- gallium(II) sulfide (GaS) [R3̄m], Ti_Ga center, Ti doping level: 7.14%: HLE17 total magnetic moment per cell 1 μB, highest spin moment of any atom 1.040 μB